Simulation summary

Task: estimate the transition-state theory on ωB97M-V//r2SCAN+rVV10 result for the reaction O-[C3H9Si]* + Mo(MeCp)(CO)2(NO) → O-Mo(CO)2(NO)* + [C3H9Si]MeCp (Mo(MeCp)(CO)2(NO) = dicarbonyl(methylcyclopentadienyl)(nitrosyl)molybdenum) at a full inhibitor layer of (dimethylamino)trimethylsilane (bound by SiMe3(NMe2) + H* → SiC3H9* + C2H7N; 2.8 per nm²), less one molecule per cell, on OH-terminated amorphous SiO$_2$ (4.1 OH nm⁻²) (1.45 nm² cell, gas at 10 Pa) (remark: not checked against measurements; a higher saddle may lie on the way; an unconfirmed saddle; one patch of a glass that a learned potential made; the slab has a lower form; with estimated vibrations).
Answer: log10 of the forward rate constant from the adsorbed state (s⁻¹) at 250 °C -22.5

Task: estimate the transition-state theory on optB88-vdW//r2SCAN+rVV10 result for the reaction O-[C3H9Si]* + Ru(EtCp)2 → O-Ru(EtCp)* + [C3H9Si]EtCp (Ru(EtCp)2 = bis(ethylcyclopentadienyl)ruthenium) at a full inhibitor layer of (dimethylamino)trimethylsilane (bound by SiMe3(NMe2) + H* → SiC3H9* + C2H7N; 3.1 per nm²), less one molecule per cell, on hydroxylated monoclinic HfO2(-111), with 2.3 terminal OH and 2.3 bridging OH per nm² (1.31 nm² cell, gas at 10 Pa) (remark: not checked against measurements; from a constrained structure, not a true saddle; the reference layer relaxed to a lower form; with estimated vibrations).
Answer: log10 of the forward rate constant from the adsorbed state (s⁻¹) at 250 °C -28.1

Q: What does transition-state theory on optB88-vdW//r2SCAN+rVV10 give for the reaction O-[C10H23Si]* + MoO2Cl2 → O-MoOCl2(O[C10H23Si])* at a full inhibitor layer of (dimethylamino)dimethyl(octyl)silane (bound by SiMe2(nOct)(NMe2) + H* → SiC10H23* + C2H7N; 2.7 per nm²) on amorphous Al2O3 with 7.2 OH per nm² (1.11 nm² cell, gas at 10 Pa) (remark: not checked against measurements; an unconfirmed saddle; one patch of a glass that a learned potential made; the slab has a lower form; with estimated vibrations)?
A: The log10 of the forward rate constant from the adsorbed state (s⁻¹) at 400 °C is 0.1.

Task: estimate the transition-state theory on rev-vdW-DF2//r2SCAN+rVV10 result for the reaction [C3H4F3S]* + Hf(NMe2)4 → NMe2* + [C3H4F3S]Hf(NMe2)3 (Hf(NMe2)4 = tetrakis(dimethylamido)hafnium) at a full inhibitor layer of CF3C2H4SH (bound by CF3C2H4SH → C3H4SF3* + ½ H2; 5.7 per nm²) on clean Ru(0001) (1.57 nm² cell, gas at 10 Pa) (remark: not checked against measurements; a surface atom is drawn up, over an unknown barrier; an inhibitor lifts off the surface, over an unknown barrier; from a constrained structure, not a true saddle; with estimated vibrations).
Answer: log10 of the forward rate constant from the adsorbed state (s⁻¹) at 250 °C -70.1

Task: estimate the transition-state theory on optB88-vdW//r2SCAN+rVV10 result for the reaction HfCp2Cl2 → Hf(C5H5)2Cl* + Cl* (HfCp2Cl2 = dichlorobis(cyclopentadienyl)hafnium) at a full inhibitor layer of butanethiol (bound by BuSH → C4H9S* + ½ H2; 6.1 per nm²) on clean W(110) (1.48 nm² cell, gas at 10 Pa) (remark: not checked against measurements; a structure isn't fully relaxed; a surface atom is drawn up, over an unknown barrier; from a constrained structure, not a true saddle; its electronic state is in doubt; with estimated vibrations).
Answer: log10 of the forward rate constant from the adsorbed state (s⁻¹) at 250 °C -59.6

Q: What does transition-state theory on optB88-vdW//r2SCAN+rVV10 give for the reaction Ru(PhEt)(Et-chd) → Ru(PhEt)* + Et-chd* (Ru(PhEt)(Et-chd) = (1-ethyl-1,4-cyclohexadiene)(ethylbenzene)ruthenium) at a full inhibitor layer of pyridine (bound by pyridine → C5H4N* + ½ H2; 4.7 per nm²) on clean Cu(111) (1.48 nm² cell, gas at 10 Pa) (remark: not checked against measurements; a surface atom is drawn up, over an unknown barrier; from a constrained structure, not a true saddle; its electronic state is in doubt; with estimated vibrations)?
A: The log10 of the forward rate constant from the adsorbed state (s⁻¹) at 250 °C is -19.3.

Task: estimate the transition-state theory on rev-vdW-DF2//r2SCAN+rVV10 result for the reaction MoOCl4 → MoOCl3* + Cl* on pristine NiAl(110) (0.92 nm² cell, gas at 10 Pa) (remark: this method missed its lab check on sticking probabilities).
Answer: log10 of the forward rate constant from the adsorbed state (s⁻¹) at 250 °C 12.1

Task: estimate the transition-state theory on ωB97M-V//r2SCAN+rVV10 result for the reaction HfCl4 → HfCl3* + Cl* at a full inhibitor layer of butanethiol (bound by BuSH + OH* → C4H9S* + H2O; 5.8 per nm²) on hydroxylated hexagonal La2O3(0001), with 10.0 OH per nm² (1.20 nm² cell, gas at 10 Pa) (remark: not checked against measurements; an unconfirmed saddle; the inhibitors move aside, over an unknown barrier; the slab has a lower form; the surface has many forms, and lower ones may exist; with estimated vibrations).
Answer: log10 of the forward rate constant from the adsorbed state (s⁻¹) at 250 °C -7.8

Task: estimate the transition-state theory on HSE06-D3(BJ)//r2SCAN+rVV10 result for the reaction O-[C6H11]* + Ru(EtCp)2 → O-Ru(EtCp)* + [C6H11]EtCp (Ru(EtCp)2 = bis(ethylcyclopentadienyl)ruthenium) at a full inhibitor layer of 3-hexyne (bound by hexyne + H* → C6H11*; 2.8 per nm²) on wurtzite CoO(0001) with 5.7 bridging OH per nm² (a model of cobalt's native oxide) (1.40 nm² cell, gas at 10 Pa) (remark: not checked against measurements; from a constrained structure, not a true saddle; with estimated vibrations).
Answer: log10 of the forward rate constant from the adsorbed state (s⁻¹) at 250 °C -52.8

Task: estimate the transition-state theory on optB88-vdW//r2SCAN+rVV10 result for the reaction EtI → C2H4I* + H* (by C-H scission, with the H going to the surface's N; EtI = iodoethane) on bare TiN(100) (1.16 nm² cell, gas at 10 Pa) (remark: r2SCAN+rVV10 missed its lab check on sticking probabilities; a lower path may exist; with estimated vibrations).
Answer: log10 of the forward rate constant from the adsorbed state (s⁻¹) at 250 °C 2.1

Q: What does transition-state theory on HSE06-D3(BJ)//r2SCAN+rVV10 give for the reaction [C2H3O2]* + MoCl5 → Cl* + [C2H3O2]MoCl4* at a full inhibitor layer of acetic acid (bound by AcOH + OH* → C2H3O2* + H2O; 4.1 per nm²), less one molecule per cell, on amorphous MoO$_3$ surface bearing 4.1 OH groups per square nanometer, a model of the native oxide on Mo metal (1.46 nm² cell, gas at 10 Pa) (remark: not checked against measurements; an unconfirmed saddle; one patch of a glass that a learned potential made; the reference layer relaxed to a lower form; with estimated vibrations)?
A: The log10 of the forward rate constant from the adsorbed state (s⁻¹) at 400 °C is 4.7.

Q: What does transition-state theory on optB88-vdW//r2SCAN+rVV10 give for the reaction Ru(acac)2(CO)2 → Ru(acac)2(CO)* + CO* (Ru(acac)2(CO)2 = bis(acetylacetonato)dicarbonylruthenium) on clean Co(0001) (1.47 nm² cell, gas at 10 Pa) (remark: r2SCAN+rVV10 missed its lab check on sticking probabilities; crowded by its periodic images; the adsorbed molecule has a nearly broken bond; with estimated vibrations)?
A: The log10 of the forward rate constant from the adsorbed state (s⁻¹) at 250 °C is 8.4.

Task: estimate the transition-state theory on optB88-vdW//r2SCAN+rVV10 result for the reaction MoCl5 → MoCl5* (in which the surface's Si-Ge bond parts) on H/Si$_{0.5}$Ge$_{0.5}$(100)-(2×1) (two H per dimer, one on each atom) (1.22 nm² cell, gas at 10 Pa) (remark: r2SCAN+rVV10 missed its lab check on sticking probabilities; a structure isn't fully relaxed; one random arrangement of the alloy; other bonds change too; with estimated vibrations).
Answer: log10 of the forward rate constant from the adsorbed state (s⁻¹) at 250 °C 3.1

Q: What does transition-state theory on rev-vdW-DF2//r2SCAN+rVV10 give for the reaction [C12H28NSi]* + MoCl5 → Cl* + [C12H28NSi]MoCl4* at a full inhibitor layer of (dimethylamino)dimethyl(octyl)silane (bound by SiMe2(nOct)(NMe2) → SiC12H28N* + ½ H2; 2.6 per nm²) on bare Mo(110) (1.54 nm² cell, gas at 10 Pa) (remark: not checked against measurements; each molecule is taken to wait as the bound ion; from a constrained structure, not a true saddle; the adsorbed precursor is ionized, so this holds only at about one per cell; the top may be a constrained point on the way into the layer; with estimated vibrations)?
A: The log10 of the forward rate constant from the adsorbed state (s⁻¹) at 400 °C is -1.4.

Q: What does transition-state theory on optB88-vdW//r2SCAN+rVV10 give for the reaction Mo(cht)(CO)2* + H2 → MoH(CO)2(cht·H)* on Cu2O(100) with 5.6 bridging OH per nm² (a model of copper's native oxide), carrying the product of Mo(cht)(CO)3 → Mo(cht)(CO)2* + CO (1.43 nm² cell, gas at 10 Pa) (remark: not checked against measurements; the reference surface relaxed to a lower form; with estimated vibrations)?
A: The log10 of the forward rate constant from the adsorbed state (s⁻¹) at 250 °C is -0.3.

Q: What does transition-state theory on optB88-vdW//r2SCAN+rVV10 give for the reaction Si-H* + Ge2H6 → Si-GeH2(GeH3)* + H2 on Si(110):H with one Si–H bond per top-layer atom (1.25 nm² cell, gas at 10 Pa) (remark: r2SCAN+rVV10 missed its lab check on sticking probabilities; a lower path may exist; with estimated vibrations)?
A: The log10 of the forward rate constant from the adsorbed state (s⁻¹) at 250 °C is -11.1.

Task: estimate the transition-state theory on HSE06-D3(BJ)//r2SCAN+rVV10 result for the reaction N-[C6H12BO2]* + Hf(NMe2)4 → N-Hf(NMe2)3* + [C6H12BO2]NMe2 (Hf(NMe2)4 = tetrakis(dimethylamido)hafnium) at a full inhibitor layer of pinacolborane (bound by HBpin + H* → BC6H12O2* + H2; 1.7 per nm²) on amorphous Si3N4 with 4.3 NH2 and 4.3 NH per nm² (1.16 nm² cell, gas at 10 Pa) (remark: not checked against measurements; its edge-sharing tetrahedra may be unusually reactive; one patch of a glass that a learned potential made; the slab has a lower form; with estimated vibrations).
Answer: log10 of the forward rate constant from the adsorbed state (s⁻¹) at 250 °C -15.3

Q: What does transition-state theory on optB88-vdW//r2SCAN+rVV10 give for the reaction Ru(CO)3(tmm·H)* + H2 → RuH(CO)3(tmm·H)* + H* (with that H on an atom that held the fragment) on disordered RuO2 layer on Ru(0001), with 3.8 OH per nm² (a model of ruthenium's native oxide), carrying the product of O-H* + Ru(tmm)(CO)3 → O-Ru(CO)3(tmm·H)* (1.57 nm² cell, gas at 10 Pa) (remark: not checked against measurements; its electronic state is in doubt; one patch of a glass that a learned potential made; the reference surface relaxed to a lower form; with estimated vibrations)?
A: The log10 of the forward rate constant from the adsorbed state (s⁻¹) at 250 °C is -1.8.

Task: estimate the transition-state theory on rev-vdW-DF2//r2SCAN+rVV10 result for the reaction O-H* + Ru(EtCp)(dmpd) → O-Ru(dmpd)* + EtCpH (Ru(EtCp)(dmpd) = (2,4-dimethylpentadienyl)(ethylcyclopentadienyl)ruthenium) on OH-terminated amorphous Ta$_2$O$_5$ (4.7 OH nm⁻²) (1.27 nm² cell, gas at 10 Pa) (remark: this method missed its lab check on sticking probabilities; one patch of a glass that a learned potential made; the saddle may be that of another motion; the slab has a lower form).
Answer: log10 of the forward rate constant from the adsorbed state (s⁻¹) at 250 °C -0.2